Calculations on orthorhombic BaNi2P4 (structure optimized with r2SCAN, axes chosen so that c > b > a) with HSE06 + Boltzmann transport with a constant relaxation time (remark: the same calculation in r2SCAN missed its lab check on Hall coefficients for a constant mean free path) yield an ordinary low-field Hall coefficient RH for B ∥ a at 295 K (negative for electrons) of 2.82 ×10⁻¹⁰ m³/C, an ordinary RH at 295 K (H ∥ b, low-field limit, negative if electron-like) of 5.92 ×10⁻¹⁰ m³/C, an ordinary Hall resistivity per unit field ρH/B at 295 K for weak B along c (negative for electron-like conduction) of 1.25 ×10⁻¹⁰ m³/C and a directionally averaged low-field Hall coefficient R0 at T = 295 K of 3.33 ×10⁻¹⁰ m³/C. Calculations on the gas-phase dissociation CHFCl⁺ → CHF + Cl⁺ with ωB97M-V//ωB97X-D3(BJ) (remark: not checked against measurements) yield an energy of dissociation at 0 K of 8.08 eV. Calculations on the dissociation of adsorbed CH2CH2OH into adsorbed CH2CHOH and H on Co(0001) with r²SCAN+rVV10//rev-vdW-DF2 (remark: not checked against measurements) yield a surface reaction energy ΔE, each adsorbate in its own cell of -0.35 eV. With transition-state theory on HSE06-D3(BJ)//r²SCAN+rVV10, we obtain for the reaction O-H* + SiMe2(C2H4CF3)(NMe2) → O-SiMe2(C2H4CF3)* + HNMe2 (SiMe2(C2H4CF3)(NMe2) = (dimethylamino)dimethyl(3,3,3-trifluoropropyl)silane) on amorphous Al2O3 with 7.2 OH/nm² (lateral cell area 1.11 nm², under 10 Pa of gas) (remark: r2SCAN+rVV10 missed its lab check on sticking probabilities; a higher saddle may lie on the way; one patch of a glass that a learned potential made; the saddle covers only part of the step; the slab has a lower form) an Arrhenius activation energy of the reaction from the adsorbed state at 250 °C of 0.83 eV, a lg(k/s⁻¹) for the reaction starting from the adsorbed state, 250 °C of 3.5, a log10 of the rate constant of the reverse reaction in s⁻¹ at 250 °C of 12.4 and a log10 of the reaction probability per impingement at T = 250 °C of -6.1. Calculations on a germanium–silicon divacancy (V_Ge–V_Si) in zincblende Si0.5Ge0.5 (an ordered alloy, charge +1, spin 1/2, about Cs symmetry, nucleus: Si with 4 Ge at 2.40 Å, 11.74 Å from the atom with the most spin) with DD-PBE0 on HSE06 geometries yield a net spin within the atom's Voronoi cell of 0.008 electrons. With DFT (r2SCAN), we obtain for an O atom (bonded to 1 In, 1 Ga and 2 Zn; 3.83 Å from the defect) at interstitial H (charge -1; as a hydroxyl; nearest metals Zn at 2.3 Å, Zn at 2.4 Å, Ga at 2.5 Å, In at 2.7 Å and In at 3.0 Å) in amorphous InGaZnO_x (In/Ga/Zn molar ratio 1/2/1) (remark: such values missed their lab check; a learned potential made the glass; metals trap two of the electrons, and in HSE06 such forms are almost never as stable as charge +1) a C_Q (e²qQ/h) of ¹⁷O of 3.61 MHz and a η (EFG) of 0.59. With a collision-limit estimate on ωB97M-V//PBE0-D3(BJ) with Lindemann falloff, we obtain for the gas-phase reaction Al(CH3)2Br → Al(CH3)Br + CH3 (remark: not checked against measurements) a log10 of an upper bound on the rate constant in s⁻¹ at 300 °C, in 100 Pa of N2 of -14.2. With BEEF-vdW on rev-vdW-DF2 geometries, we obtain for an ordered monolayer of the carboxylic acid C13H26O2 (R-COOH → RCOO* + ½ H2, R = dodecyl) on pristine Mo(110) (4.09 × 10¹⁴ molecules/cm², 2 per cell) (remark: not checked against measurements; a carboxylate has bent over, and binds through its carbon too) an energy of reaction per attached molecule starting from the unfunctionalised substrate and the gas (negative if downhill) of -2.39 eV.